Simulation summary

At the r²SCAN level, AlPbGeH in P3m1, trigonal shows a DOS near E<sub>F</sub> (about ±0.2 eV) of 0.090 states/eV per atom.
According to PW91, Mn<sub>2</sub>SSe in P3m1, trigonal (remark: not the ground state; doubtful) has a DOS near E<sub>F</sub> (about ±0.2 eV) of 0.235 states/eV per atom and a spin polarization P close to the Fermi level of -32.03 %.
At the GGA-PBEsol level, Al<sub>3</sub>Cu<sub>2</sub>Co in Fmm2, orthorhombic (at p = 5 GPa) shows a DOS near E<sub>F</sub> (about ±0.2 eV) of 0.475 states/eV per atom.
At the GGA-PBEsol level, CrLu<sub>2</sub>CaO<sub>6</sub> in R-3, rhombohedral shows a DOS near E<sub>F</sub> (about ±0.2 eV) of 0.535 states/eV per atom, a spin polarization P close to the Fermi level of 100 % and a largest local spin magnetic moment μ<sub>spin</sub> of 1.882 μ_B.
According to r²SCAN, WHfO<sub>4</sub> in P4/mmm, tetragonal has a DOS near E<sub>F</sub> (about ±0.2 eV) of 0.719 states/eV per atom.
At the GGA-PBEsol level, CdAg<sub>2</sub> in I4/mmm, tetragonal (+0.75% (001) biaxial strain) shows a DOS near E<sub>F</sub> (about ±0.2 eV) of 0.286 states/eV per atom, a strain-induced change in total energy of 0.628 meV/atom and a mean biaxial stress (tension positive) of 0.734 GPa.
According to GGA-PBE, MoW2N3 in I4/mmm (at 6 GPa) has a DOS near E<sub>F</sub> (about ±0.2 eV) of 0.306 states/eV per atom.
At the GGA-PBEsol level, MgCuZn in Imma (-0.8% biaxial strain in the (001) plane) shows a DOS near E<sub>F</sub> (about ±0.2 eV) of 0.235 states/eV per atom, a strain-induced change in total energy of 1.059 meV/atom and a mean biaxial stress (tension positive) of -1.411 GPa.
At the RPBE level, alpha-NiS in P6<sub>3</sub>/mmc, hexagonal (+2% (0001) biaxial strain) shows a DOS near E<sub>F</sub> (about ±0.2 eV) of 0.755 states/eV per atom, an average v<sub>F</sub> of 3.345 10⁵ m/s, a strain-induced change in total energy of 8.195 meV/atom and a mean biaxial stress (tension positive) of 4.266 GPa.
According to LAK, Sb<sub>2</sub>Al<sub>2</sub>P<sub>3</sub>As in Amm2, orthorhombic has a DOS near E<sub>F</sub> (about ±0.2 eV) of 0.331 states/eV per atom.
According to r²SCAN+rVV10, PtTe in R-3m, rhombohedral (+1% (0001) biaxial strain) has a DOS near E<sub>F</sub> (about ±0.2 eV) of 0.457 states/eV per atom and an average v<sub>F</sub> of 8.589 10⁵ m/s.
At the GGA-PBE level, tetragonal neodymium nickel oxide (Nd₂NiO₄) in I4/mmm (remark: doubtful) shows a DOS near E<sub>F</sub> (about ±0.2 eV) of 1.547 states/eV per atom.
At the GGA-PBEsol level, Ta2GaC MAX phase in P63/mmc (+1% uniaxial strain along [0001]) shows a DOS near E<sub>F</sub> (about ±0.2 eV) of 0.386 states/eV per atom.
According to GGA-PBE, NiCo<sub>2</sub>FeB<sub>2</sub> in Cm, monoclinic has a DOS near E<sub>F</sub> (about ±0.2 eV) of 1.036 states/eV per atom, a spin polarization P close to the Fermi level of -53.48 % and a largest local spin magnetic moment μ<sub>spin</sub> of 2.116 μ_B.
According to GGA-PBE, RuNiAl2 in P4/mmm (+2% biaxial strain in the (110) plane, other dimensions held) has a DOS near E<sub>F</sub> (about ±0.2 eV) of 0.358 states/eV per atom and an average v<sub>F</sub> of 5.210 10⁵ m/s.
At the GGA-PBEsol level, Hg<sub>2</sub>AsCl in P3m1, trigonal shows a DOS near E<sub>F</sub> (about ±0.2 eV) of 0.269 states/eV per atom and an average v<sub>F</sub> of 6.798 10⁵ m/s.